LaIrH6 (R-3m), -2.4% biaxial strain in the (11-20) plane
functional: hybrid DFT (HSE06)
calculated minimum vertical band gap: 3.867 eV

ordered Hg0.5Zn0.5Se (P63mc)
functional: Stillinger-Weber (force field)
arithmetic mean of the Voigt and Reuss shear moduli: 22.50 GPa
Young's modulus (Voigt–Reuss–Hill average): 59.88 GPa
elastic constant C11: 100.4 GPa
elastic constant C12: 47.19 GPa
elastic constant C13: 38.57 GPa
elastic constant C33: 84.49 GPa

ZrIr2In (P4/mmm)
functional: DFT (PBEsol)
remark: doubtful
Fermi-surface average of vF: 5.562 10⁵ m/s

AgNaSn2I6 (R3)
functional: WC
V/N: 36.8 Å³/atom

Sc2Co3Ga (R-3m), -1% uniaxial strain along [1-100]
functional: DFT (PBEsol)
frequency of the lowest Γ-point optical mode (negative values denote imaginary frequencies): 96.31 1/cm

AlHI (Immm), on the lattice of InHI
functional: hybrid DFT (HSE06)
calculated VBM–CBM gap: 1.90 eV

Cu2VTe2S2 (Cmm2)
functional: HSEsol
remark: doubtful: it includes the strain energy of another functional's geometry
excess enthalpy over a mechanical mixture of P-42m Cu2VS4 and P-42m Cu2VTe4: -39.14 meV per atom

YInCu2O4 (P-6m2), 2 + 2 superlattice
functional: DFT (PBEsol)
V/N: 14.4 Å³/atom

W2TiSi2C5 (R3m), +3% uniaxial strain along [0001]
functional: r2SCAN+rVV10
electronic density of states near the Fermi level (within about 0.2 eV): 0.327 states/eV per atom
strain energy Es: 11.52 meV per atom
axial stress under uniaxial loading (tensile positive): 10.54 GPa

NaAg2PoF (P4/mmm)
functional: HLE17
electronic density of states near the Fermi level (within about 0.4 eV): 0.056 states/eV per atom

Mo2RuNi (Pmmm)
functional: DFT (PBEsol)
structural energy difference relative to the P4/mmm form: 46.82 meV per atom
VRH Poisson's ratio: 0.325
speed of sound (longitudinal, polycrystalline): 6.324 km/s
aggregate shear-wave velocity VS: 3.218 km/s
Debye temperature derived from elastic moduli: 449.9 K

ordered In0.5Al0.5P0.25As0.75 (R3m)
functional: hybrid DFT (HSE06)
unit-cell parameter a: 4.130 Å
cell parameter along the c axis: 40.53 Å
density: 4.487 g/cm³
average nearest-neighbour interatomic distance: 2.495 Å
shortest As–neighbor distance in the first coordination shell: 2.447 Å
longest As bond length in the first coordination shell: 2.647 Å

ordered InSe0.5S0.5 (P2/m)
functional: DFT (r2SCAN)
V/N: 26.3 Å³/atom

Sc2CuO4 (P4/ncc)
functional: DFT (PBEsol)
remark: not the ground state; without LO-TO splitting
maximum zone-center phonon frequency (no LO-TO splitting): 621 1/cm

MgNiO2 (Pmmm), -1.5% uniaxial strain along [001]
functional: HSE06+BSE
binding energy of the first direct exciton: 3.462 eV

WVSiGe3 (Cm)
functional: DFT (r2SCAN)
V/N: 14.3 Å³/atom

Sr2CaPd3Si6 (C2/m)
functional: DFT (r2SCAN)
remark: doubtful: it relaxed to a cell whose proportions differ from the given one's by over 8%
enthalpy of formation: -0.62 eV per atom

CuAu-ordered In0.5Ga0.5P (P-4m2), -1% uniaxial strain along [001]
functional: DFT (r2SCAN)
unit-cell parameter a: 4.015 Å
cell parameter along the c axis: 5.656 Å
density: 4.489 g/cm³
average nearest-neighbour interatomic distance: 2.423 Å
shortest Ga–neighbor distance in the first coordination shell: 2.388 Å
longest Ga bond length in the first coordination shell: 2.388 Å

BaSrAu4Ag2Zn4 (C2/m), at 6 GPa
functional: DFT (PBEsol)
calculated VBM–CBM gap: 0.00 eV

Cd2HgSe3 (P-4m2)
functional: PET-OMat-S (machine-learned potential)
average lattice thermal conductivity at room temperature: 1.568 W m-1 K-1
lattice contribution to the thermal conductivity normal to the c axis at room temperature: 1.711 W m-1 K-1
c-axis component of the lattice thermal conductivity tensor at room temperature: 1.281 W m-1 K-1
κl,avg (300 K, no isotope scattering): 1.578 W m-1 K-1

ordered Cd0.6Zn0.4S0.8Se0.2 (R3m), -1.5% uniaxial strain along [11-20], other dimensions held
functional: DFT (r2SCAN)
frequency of the lowest Γ-point optical mode (negative values denote imaginary frequencies): 25.02 1/cm

ScInN2 (R-3m)
functional: hybrid DFT (HSE06)
calculated VBM–CBM gap: 3.06 eV

Cd2Al2O5 (Ima2)
functional: DD-r2SCANH
calculated minimum vertical band gap: 3.712 eV

ordered InP0.5As0.25Sb0.25 (I-42m)
functional: r2SCAN+rVV10
enthalpy of formation: -0.29 eV per atom